Calculated properties

| formula | space group | theory | remark | ΔHf [eV/atom] |
|---|---|---|---|---|
| ZrRu2SiGe | I4mm | GGA-PBEsol | - | -0.65 |
| ordered RhAl1.5In1.5 | Pmc2_1 | GGA-PBEsol | - | -0.42 |
| Li2SrCaMg2Si2N6 | C2 | r²SCAN | - | -1.22 |
| Hf5ZrGa2O2 | Amm2 | SevenNet-l3i5 (machine-learned potential) | - | -1.27 |
| SrSnSeS | Cm | r2SCAN-L | doubtful: it includes the strain energy of another functional's geometry | -1.39 |
| Fe2PtPd | P4/mmm | HSE | doubtful: it includes the strain energy of another functional's geometry | -0.41 |
| Sr2TaNbN2O4 | I4 | RPA@r2SCAN | - | -2.52 |
| La2SSe2 | Cmcm | SevenNet-l3i5+D3(BJ) (machine-learned potential) | - | -2.15 |
| Ga6Se5S | Cm | SevenNet-l3i5+D3(BJ) (machine-learned potential) | - | -0.59 |
| Mg2ScTiRh2Pt2 | P-42m | AM05 | doubtful: it includes the strain energy of another functional's geometry | -0.80 |
| Mg2GaGe | P2_1/m | HSE | doubtful: it includes the strain energy of another functional's geometry | -0.16 |
| In4PAsSb2 | Amm2 | PET-OMAD-S (machine-learned potential) | - | -0.11 |
| HfTiNbSi6 | Imm2 | HSE | doubtful: it includes the strain energy of another functional's geometry | -0.38 |
| Hf2TiMoSi2 | P2_1/m | PET-MAD-S 1.6 (machine-learned potential) | - | -0.76 |
| Hf2ZrN | Pnna | GGA-PBEsol | - | -1.02 |
| Pd2NiTe2 | Ibam | PET-OMat-S (machine-learned potential) | - | -0.32 |
| SbAsTe3 | Pnma | PET-OMAD-S+D3(BJ) (machine-learned potential) | - | -0.05 |
| Nb3MoAl4 | I4mm | SevenNet-l3i5 (machine-learned potential) | - | -0.26 |
| KMgSbBr6 | P312 | PET-OMat-S (machine-learned potential) | - | -1.32 |
| ZrTiAg | P4/nmm | SevenNet-l3i5 (machine-learned potential) | - | -0.09 |
| Y4Sb3Bi | Pm-3m | HSE | doubtful: it includes the strain energy of another functional's geometry | -1.34 |
| Hf3ZrBi2As2 | P3m1 | PET-OMat-S (machine-learned potential) | - | -0.62 |
| ZrHf2S6 | P-31m | rev-vdW-DF2 | - | -1.72 |
| Cs2PdH4 | P4_2/mnm | mBEEF | - | -0.39 |